DFT results

According to BLYP, the (100) surface of Pd8Au2Te [C2/m] (6.9 Å film) has a DOS within ~0.2 eV of E$_F$ of 0.755 states/eV per atom.
According to HSE12s, Ti2ZnAl3 [Cmmm] has a DOS within ~0.2 eV of E$_F$ of 0.329 states/eV per atom.
At the HSE06 level, a (10-10) film of La3Bi2Se (about 12 Å thick (on the ordered crystal's own axes), with Sb for the outermost Bi) shows a DOS within ~0.2 eV of E$_F$ of 0.432 states/eV per atom.
According to r2SCAN, Mg$_2$ScSn$_3$ (100) [Cmmm, no. 65] (6.7 Å film) (remark: doubtful) has a DOS within ~0.2 eV of E$_F$ of 0.595 states/eV per atom.
At the LDA level, Ag$_3$SeF$_2$ [Immm, no. 71] shows a DOS within ~0.2 eV of E$_F$ of 0.276 states/eV per atom.
According to HISS, FeIr$_2$Pt (100) [I$\bar{4}$m2, no. 119] (3.8 Å film) has a DOS within ~0.2 eV of E$_F$ of 0.358 states/eV per atom, a spin polarisation near the Fermi level of 12.09 % and a largest local spin magnetic moment μ$_{spin}$ of 3.624 μB.
At the LDA level, Ni$_3$AuInBi (11$\bar{2}$0) [P3m1, no. 156] (8.8 Å film) shows a DOS within ~0.2 eV of E$_F$ of 0.719 states/eV per atom.
According to r2SCAN, a (110) film of TaMn (about 13 Å thick) has a DOS within ~0.2 eV of E$_F$ of 0.623 states/eV per atom.
According to PBEsol, the (001) surface of Hf2Co3Si4 [P21/c] (7.2 Å film) has a DOS within ~0.2 eV of E$_F$ of 0.721 states/eV per atom.
According to mBEEF, a (10$\bar{1}$0)-oriented film of Ca$_3$PtAl$_3$Sn$_2$ (about 12 Å thick (on the ordered crystal's own axes), with Sr for the outermost Ca) has a DOS within ~0.2 eV of E$_F$ of 0.456 states/eV per atom.
At the PBEsol level, Sc$_3$RhCo$_2$Ge$_3$ [Amm2, no. 38] shows a DOS within ~0.2 eV of E$_F$ of 0.520 states/eV per atom, a shear modulus (VRH average) of 78.55 GPa, a VRH Young's modulus of 200.4 GPa, a Poisson's ratio (Voigt–Reuss–Hill average) of 0.276, a longitudinal wave velocity of the polycrystalline aggregate of 6.030 km/s and a polycrystalline shear wave velocity of 3.354 km/s.
At the r2SCAN+SOC level, Au$_3$Cu$_2$In (010) [Cmmm, no. 65] (12.9 Å film) shows a DOS within ~0.2 eV of E$_F$ of 0.308 states/eV per atom.
At the r2SCAN level, the (010) surface of Ir3Zn2Ga [Cmmm] (19.1 Å film) shows a DOS within ~0.2 eV of E$_F$ of 0.458 states/eV per atom.
At the r2SCAN+SOC level, Mg$_4$La$_2$PtCu (010) [Amm2, no. 38] (6.5 Å film) shows a DOS within ~0.2 eV of E$_F$ of 0.630 states/eV per atom.
According to HSEsol, the (311) surface of IrSn2 [Fm-3m] (3.8 Å film) has a DOS within ~0.2 eV of E$_F$ of 0.478 states/eV per atom.
According to vdW-DF-cx, a 2D slab of V$_2$CAs$_2$ [R$\bar{3}$m, no. 166] (2 layers) has a DOS within ~0.2 eV of E$_F$ of 0.697 states/eV per atom.
According to HSE06, NiCu$_3$Al$_3$ [R3m, no. 160] has a DOS within ~0.2 eV of E$_F$ of 0.262 states/eV per atom.
According to HSE06, CaIr$_2$B$_2$ (010) [Fddd, no. 70] (6.9 Å film) has a DOS within ~0.2 eV of E$_F$ of 0.285 states/eV per atom.
At the TM level, NaOsO$_3$ (100) [Pnma, no. 62] (10.7 Å film) (remark: doubtful) shows a DOS within ~0.2 eV of E$_F$ of 0.328 states/eV per atom.
According to PBEsol, the (100) surface of Mg2Rh2Si [P4/mbm] (12.1 Å film) has a DOS within ~0.2 eV of E$_F$ of 0.556 states/eV per atom.
According to HSE06, Pt$_5$Au (110) [P4/mmm, no. 123] (3.9 Å film) (remark: doubtful) has a DOS within ~0.2 eV of E$_F$ of 0.817 states/eV per atom.
At the PBEsol level, La2NiCuO6 [R-3] shows a DOS within ~0.2 eV of E$_F$ of 0.355 states/eV per atom, a shear modulus (VRH average) of 53.71 GPa, a VRH Young's modulus of 146.7 GPa, an elastic stiffness constant C$_{11}$ of 238.5 GPa, an elastic stiffness constant C$_{12}$ of 157.2 GPa and an elastic stiffness constant C$_{13}$ of 136.2 GPa.
According to PBEsol, Ba$_3$LaO$_4$ (100) [I4/mmm, no. 139] (5.4 Å film) has a DOS within ~0.2 eV of E$_F$ of 0.395 states/eV per atom.
At the r2SCAN+D3(BJ) level, a 2D slab of TaPdTe$_5$ [Cmcm, no. 63] (2 layers) shows a DOS within ~0.2 eV of E$_F$ of 0.278 states/eV per atom.